GGA-PBEsol gives the Vac_{Rh}^{0} defect (site 1 of 4) in CuRh9Ti2 in No. 123 (48-atom simulation cell, with respect to the elemental phases) a formation energy of 2.17 eV. GGA-PBEsol gives a neutral Fe-on-P antisite in ThFe4P12 in Im-3 (34-atom cell, from the pure elements) a formation energy of 3.09 eV. MACE-MPA-0 (machine-learned potential) gives a neutral Sc interstitial in Sc8InS4 in I4/m (26-atom cell, from the pure elements) a formation energy of 2.39 eV. HSE06 predicts that the Vac_{Sb}^{0} defect (site 1 of 2) in Al8P5Sb3 in No. 38 (32-atom simulation cell, with respect to the elemental phases) (remark: doubtful: it includes the strain energy of another functional's geometry) has a formation energy of 3.34 eV. HSE06 gives the Vac_{Ti}^{0} defect (site 1 of 2) in HfO6Ti2 in No. 8 (36-atom simulation cell, with respect to the elemental phases) (remark: doubtful: the cell isn't fully relaxed) a formation energy of 16.02 eV. PET-OMAD-S (machine-learned potential) gives the Vac_{Au}^{0} defect in AgAu2Ca3In3 in No. 157 (27-atom simulation cell, with respect to the elemental phases) a formation energy of 1.47 eV. optB88-vdW predicts that a neutral Si vacancy in SrZn2GeSi in I4mm (25-atom cell, from the pure elements) (remark: doubtful: it includes the strain energy of another functional's geometry) has a formation energy of 0.81 eV. SevenNet-0+D3(BJ) (machine-learned potential) gives a neutral Ga vacancy (next to 2 P and 2 Sb) in InGaPSb in Pmm2 (32-atom cell, from the pure elements) a formation energy of 1.65 eV. WC gives the Vac_{Pd}^{0} defect in Fe4PdPt3 in No. 123 (32-atom simulation cell, with respect to the elemental phases) (remark: doubtful: it includes the strain energy of another functional's geometry) a formation energy of 2.45 eV. mBEEF gives the Vac_{Hg}^{0} defect in CuF5Hg in No. 2 (28-atom simulation cell, with respect to the elemental phases) (remark: doubtful: it includes the strain energy of another functional's geometry) a formation energy of 5.54 eV. HSE06 gives the H_{i}^{0} defect in GeSi2 in No. 141 (Ge-rich limit, 30-atom supercell) (remark: doubtful: it includes the strain energy of another functional's geometry) a formation energy of 1.88 eV. GGA-PBEsol gives the Y_{i}^{0} defect in AsSbSe2Y4 in No. 10 (32-atom simulation cell, with respect to the elemental phases) a formation energy of 4.18 eV.